B6Ni8Sm3 (Fmmm) was studied in PBE, where its ΔE_f equals -0.4 eV atom⁻¹. Li6O6Te (R-3) ((0001) biaxial strain, ε = +3.6%) was studied in PBE, where its average of the two in-plane principal stresses (tension taken as positive) equals 4.364 GPa. Within PBE, TaNbC2 (P-6) (remark: doubtful: it includes the strain energy of another functional's geometry) is found to have a ΔE_f of -0.1 eV atom⁻¹. HgIn2Se4 (I-4) was studied in PBEsol, where its ΔE_f equals -0.4 eV atom⁻¹. Pd3Ru4 (R3) (at 10 gigapascals) was studied in PBE, where its mean density of states in a window of roughly ±0.2 eV centred on E_F equals 1.235 states/eV per atom. AgCu2Sb (F-43m) (at 2 gigapascals) was studied in PBEsol (remark: without LO-TO splitting), where its ω_max(Γ) equals 137 cm-1. Within MACE-MPA-0 (machine-learned potential), BaPbOS (R3m) (+2% uniaxial strain along [0001], other dimensions held) is found to have a strain energy per atom of 1.856 meV atom⁻¹ and a uniaxial stress σ (positive in tension) of 1.152 GPa. InGaAl2S5O (P1) (+3% biaxial strain in the (001) plane) was studied in SevenNet-l3i5 (machine-learned potential), where its strain energy per atom equals 12.59 meV atom⁻¹ and its average of the two in-plane principal stresses (tension taken as positive) equals 3.253 GPa. NiSi4Zr3 (Pm) was studied in PET-OMat-S (machine-learned potential), where its volume per atom equals 17 Å³ per atom. Within PBE, Sc5Ga2N7 (R-3m) (+1.5% biaxial strain in the (0001) plane, other dimensions held) is found to have a mean nearest-neighbour (NN) spacing of 2.240 angstrom, a minimum first-shell coordination distance d_min of N of 2.210 angstrom and a longest N bond length in the first coordination shell of 2.274 angstrom. Within PET-OMAD-S+D3(BJ) (machine-learned potential), InAl3As2P2 (C2) is found to have a volume per atom of 22 Å³ per atom. KLiMn3O6 (C2) (at 8 GPa) was studied in PBE+U, where its magnetic moment equals 0.3 μB per atom.